Task: estimate the r2SCAN-D4/SMD//B3LYP-D4 result for the aqueous cleavage of the Si-O bond of Si(OSiH3)(OH)2-OSiH3 (a cluster model of SiO2) by acid hydrolysis with H3O⁺ (1 further explicit water, etchant at 1 mol/L, associative path) (remark: this method missed its lab check; in ωB97M-V/SMD it lies below a neighboring minimum, so is no barrier from that side; with so few waters the separated reactants lie too high, so the etchant seems too reactive).
Answer: ΔG_TS1 referenced to the separate reactants (Si–O bond making and H transfer, T = 25 °C) 78.1 kJ/mol

Task: estimate the PBEsol on HSE06 geometries result for a pair made of Sr substituting for Hf and C substituting for O (Sr_Hf–C_O) in monoclinic HfO₂ (charge -1, spin 1/2, on the O site with 3 Hf at a mean 2.08 Å, about C1 symmetry, nucleus: C with 1 O at 1.47 Å and 2 Hf at 2.15 to 2.25 Å, part of the defect and with the most spin).
Answer: ¹³C Fermi contact term a 58.3 MHz, ¹³C anisotropic hyperfine parameter b (A∥ = a + 2b) 58.0 MHz and site spin magnetisation (Voronoi-cell integration) 0.657 electrons

Q: What does a mean-field microkinetic model on rev-vdW-DF2 (worse than guessing on published processes) give for NiSi₂ thermal ALD with sequential Ni(Cp)2 and SiH₃CH₃ pulses on Si-terminated NiSi₂(111) (doses: 10 Pa for 2 s then 100 Pa for 10 s, with 5 s purges) (remark: this model missed its lab check; growth from the precursor alone may be false; the model has no sink for the precursor's carbon, so any that stays limits growth; saturation is unsure, as dense layers rebuild the surface; no growth of NiSi2, with solid C favoured; that may be false, as this functional puts deposition too far uphill)?
A: The net Ni deposition per ALD cycle at 200 °C is 0.00 atoms/nm² and the net Si deposition per ALD cycle at 200 °C is 0.00 atoms/nm².

Task: estimate the r2SCAN+rVV10 result for the band of the O-H stretch of weakly hydrogen-bonded OH bonded to Si (the higher in wavenumber of 2 such; 2 modes per cell) at the reacting site before the step O-H* + Hf(NEt2)4 → O-Hf(NEt2)3* + HNEt2 on (101)-oriented alpha-cristobalite SiO₂ with 4.9 Q3 Si-OH surface sites per nm² (A_cell = 1.6 nm²).
Answer: bond length averaged over the stretching bonds 0.964 Å, Cartesian IFC between the bonded atoms in the bond direction 48.9 eV/Å² and H···O hydrogen-bond length 2.55 Å

Task: estimate the ωB97M-V/C-PCM//B3LYP-D4 result for Ge–Ge oxidation by H₂O₂(aq) in the Ge(OH)F₂-GeH₃ cluster model of Ge (3 further explicit waters, etchant at 1 mol/L, a second alternative to the lowest path found, multistep oxidation) (remark: this method missed its lab check; ωB97M-V's barriers for Ge and SiGe are far above those from measured etch rates).
Answer: activation free energy at 25 °C (largest rise from the reactants or any earlier minimum) 113.1 kJ/mol

Task: estimate the harmonic transition-state theory on rev-vdW-DF2 result for the reaction Ru(dmpd)2* + O* → Ru(dmpd)* + CH3C(CH2)CHC(CH3)CH2O* on Ru(10-11) (dmpd: 2,4-dimethylpentadienyl) (remark: this method missed its lab check on barriers; the path may rise further; a lower path, on which other bonds change too, may exist; only an estimate, as no saddle converged).
Answer: log10 k_fwd (s⁻¹ per site, unit coverages) at 200 °C 6.6, log10 k_fwd (s⁻¹ per site, unit coverages) at 300 °C 7.6, log10 k_fwd (s⁻¹ per site, unit coverages) at 400 °C 8.4 and log10 kb (s⁻¹ per site, unit coverages) at 300 °C -15.6

Task: estimate the PBEsol ΔSCF on r2SCAN geometries result for an N atom (bonded to 4 Ti at 2.05 to 2.10 Å and 1 La at 2.52 Å; bonded to the added La; in the electrode's outer plane) at La on Ti's site (1.0 Å outside the electrode's outer plane) in a stack of monoclinic HfO2(010) between TiN(001) electrodes (remark: atoms' shifts narrowly missed their lab check; one small model of the interface; the stack has a lower, rebuilt form; includes a wider rearrangement of the stack).
Answer: N 1s core-level shift (CLS) referenced to the same atom in the defect-free cell -0.41 eV, initial-state contribution to the N 1s core-level shift relative to the same atom without the defect -0.41 eV and final-state relaxation contribution to the N 1s BE shift vs. the same atom with no defect 0.00 eV

Q: What does transition-state theory on PBEsol with r2SCAN+rVV10's prefactor give for a single Zr adatom at a B step (with a triangular microfacet) of Cu(111) (remark: the same calculation in r2SCAN+rVV10 missed its lab check on barriers; the adatom is metastable, as it's lower once it enters or rearranges the surface)?
A: The edge-diffusion jump rate per path along the base of the step at 25 °C is 8.7e+08 s⁻¹, the edge-diffusion jump rate per path along the base of the step at 100 °C is 4.1e+09 s⁻¹, the edge-diffusion jump rate per path along the base of the step at 250 °C is 2.4e+10 s⁻¹ and the edge-diffusion jump rate per path along the base of the step at 400 °C is 6.4e+10 s⁻¹.

Q: What does r²SCAN give for an O atom (neighbours Ga at 1.91 Å (which has 5 O), Ga at 2.02 Å (4 O), In at 2.32 Å (6 O), In at 2.35 Å (6 O); 1.75 Å from the defect) at an O vacancy (charge +2; the missing O was bonded to 3 Ga; nearest metals Ga at 1.6 Å, Ga at 2.3 Å, Ga at 3.0 Å, Ga at 3.2 Å and Ga at 3.3 Å) in In-Ga-Zn oxide (amorphous, 1:4:1 metal atomic ratio) (remark: not checked against measurements; a learned potential made the glass; includes a lasting rearrangement of the glass; without the cell's charged background, about 0.2 eV higher per unit of positive charge; with the core hole its sign may differ)?
A: The initial-state ΔBE(O 1s) vs. the O mean in the defect-free film is 0.37 eV and the initial-state ΔBE(O 1s) vs. the same atom without the defect is 0.75 eV.

Q: What does HSE06+D3(BJ) give for V_W in the near-interface region of amorphous HfO₂ on a WS₂ monolayer (3.1 Å into monolayer WS₂ from interface 2, site bonded to 6 S) (remark: one site in one model; the carrier is trapped on other atoms nearby; this method missed its lab check)?
A: The isotropic W-183 hyperfine coupling constant of the atom with the largest spin density, charge state +1 is -26.4 MHz.

Q: What does LAK on r2SCAN geometries give for a Zn atom (bonded to 4 O; 2.90 Å from the defect) at interstitial H (charge -1; as a hydroxyl; nearest metals Zn at 2.3 Å, Zn at 2.4 Å, Zn at 2.5 Å, In at 2.5 Å and Zn at 2.8 Å) in In-Ga-Zn oxide (amorphous, 5:1:6 metal atomic ratio) (remark: such values missed their lab check; a learned potential made the glass; it may ionize in a larger cell; metals trap two of the electrons, and in HSE06 such forms are almost never as stable as charge +1)?
A: The ⁶⁷Zn quadrupole coupling constant (C_Q) is 29.1 MHz.

Q: What does LDA on r2SCAN+rVV10 geometries give for the CoSi₂(001)/Pca2_1-ZrO₂(001)/CoSi₂(001) junction in short circuit with Co termination of both electrodes (8 cation layers thick, fluorite-type CoSi₂ strained to match the film, abrupt interfaces, single domain, polarization relative to cubic fluorite) (remark: not checked against measurements)?
A: The Ez in the film (+z along the out-of-plane polarization) is 8.1 MV/cm.